Calculated properties

compound, case, theory, remark, ΔG° at 25 °C [kJ/mol]
"aqueous conversion of [Cu(C6H4O2)2]³⁻ (roughly seesaw, singlet, ligand bound by 4 phenolic O) to [Cu(C6H4O2)2]³⁻ (T-shaped, singlet, ligand bound by 3 phenolic O)", "ligand, in any protonation state: catecholate", ωB97M-V/SMD//B3LYP-D4 with no outer waters, not checked against measurements, -1.5
"the aqueous conversion of [Zr(C4H3O6)(OH)2(H2O)2]⁻ (capped trigonal prismatic, singlet, ligand bound by 1 alcohol O, 1 alcohol OH and 1 carboxyl O, protonated at coordinated alcohol O) to [Zr(C4H4O6)(OH)3(H2O)2]⁻ (octahedral, singlet, ligand bound by 1 carboxyl O, protonated at alcohol O ×2)", "balanced by liquid water; ligand, in any protonation state: L-tartrate", ωB97M-V/SMD//B3LYP-D4 with 12 explicit outer waters and a learned potential's vibrations, not checked against measurements; unsure by about 10 kJ/mol, 36.0